First-principles data

Calculations on ScAgGe (P-62m, no. 189) with r²SCAN yield a formation energy of -0.6 eV/atom.
With G₀W₀@r2SCAN, we obtain for Mg5SbI4 (I4/m, no. 87) a narrowing of the bands at the Fermi level by G0W0 from r2SCAN of 1 %, an occupied bandwidth by G0W0 from r2SCAN of 1.66 eV and a quasiparticle weight Z at the Fermi level by G0W0 from r2SCAN of 0.691.
Calculations on nickel orthotitanate (Fd-3m, no. 227) with r²SCAN yield a calculated least direct gap of 2.39 eV.
Calculations on Ba6BiP3 (Pmn2_1, no. 31) (wavelength: 355, thickness: 2000, diameter: 50, bias: 3, gap: HSE06, bands: hse06) with AMSET (on HSE06's bands) yield a mobility of electrons in the photodiode of 60.2 cm²/(V s) and a mobility of holes in the photodiode of 0.6 cm²/(V s).
Calculations on rock-salt dysprosium antimonide with r²SCAN yield a formation energy of -1.4 eV/atom.
Calculations on Nd4OsIn (F-43m, no. 216) with r2SCAN, with independent particles yield a film's extinction coefficient k at 193 nm of 2.08, a film's refractive index n at 193 nm of 0.89 and a thickness for an optical density of 3 at 193 nm of 55 nm.
With r²SCAN, we obtain for Ho2C2Te (C2/c, no. 15) a shear modulus of 41 GPa and a Young's modulus of 105 GPa.
Calculations on Ta3AlB8 (P6/mmm, no. 191) with Eliashberg theory (on r2SCAN's linear response, with PBEsol's spin-orbit correction) yield a coherence length without defects in r2SCAN, with any correction for spin-orbit coupling of 130 nm, a product of λ and the phonons' mean square energy in r2SCAN, with any correction for spin-orbit coupling of 1219 meV² and a logarithmic mean energy of the phonons that couple in r2SCAN, with any correction for spin-orbit coupling of 25.6 meV.
Calculations on Cd4Ge2O7(O3) (Imm2) with Boltzmann equation in r2SCAN yield a share of the lattice thermal conductivity that is tunnelling between modes in r2SCAN at 300 K of 25.66 %, a ratio of the best direction's lattice thermal conductivity to the worst's at 300 K by the Boltzmann equation in r2SCAN of 1.18, a lattice thermal conductivity in its worst direction at 300 K by the Boltzmann equation in r2SCAN of 1.03 W/(m K), a mean width of the phonons, as a share of their frequency, in r2SCAN at 300 K of 7.3 % and a mean lattice thermal conductivity at 300 K by the Boltzmann equation in r2SCAN of 1.10 W/(m K).
With r2SCAN+rVV10, we obtain for the In4AsSe3(112) surface (I4/mmm, no. 139) a work function of 4.2 eV.
Calculations on wittichenite BiCu3S3 with r²SCAN yield an electronic permittivity by r2SCAN of 10.31.
Calculations on MgP2 (Pna2_1, no. 33) with r²SCAN yield a magnetic moment of 0.0 μB/atom.
Calculations on Ce2NiRu3Si4 (P-4m2, no. 115) with r²SCAN (remark: the magnetic order is undecided) yield a largest atomic moment of 0.78 μB, a magnetisation of 0.14 T, a size of the spin polarisation at Fermi level of 17 % and a lead of parallel spins over the best other order of 0.0 meV per magnetic atom.
With r²SCAN, we obtain for Y2Zr3Si4 (P4_12_12, no. 92) a ratio of the second-greatest to the greatest of the three principal plasma energies of 1, a share of sunlight that a flat surface absorbs of 50 %, a transmittance of daylight through a film 10 nm thick of 29 %, a plasmonic quality −ε1/ε2 at 633 nm of 0.00, a reflectance at 633 nm of 46 % and a contrast of the reflectance between polarisations at 633 nm of 1 points.
Calculations on K2Ti12O25 (P1, no. 1) with HSE06 yield a volume of 13 Å³/atom.
Calculations on LiTh2S3 (P-3m1, no. 164) with r²SCAN yield a bulk modulus of 65 GPa.